DFT results

* GaAs (space group F-43m) doped with 6.9×10²⁰ cm⁻³ Ti occupying 3.12% of the Ga sublattice, neutral impurities periodically arranged on sites of -42m symmetry, undoped crystal's r2SCAN cell dimensions, no spin-orbit interaction: TASK on r2SCAN geometries (remark: not checked against measurements; another form is close in energy, and other methods may prefer it) calculated mean energy of the second-lowest majority-spin Ti d level in the gap (above the valence band edge) 1.22 eV, calculated bottom of the second-lowest majority-spin Ti d level in the gap (above the valence band edge) 1.17 eV, calculated top of the second-lowest majority-spin Ti d level in the gap (above the valence band edge) 1.27 eV, filling of the second-lowest majority-spin Ti d level in the gap 0.0 %, share on Ti of the second-lowest majority-spin Ti d level in the gap 82 %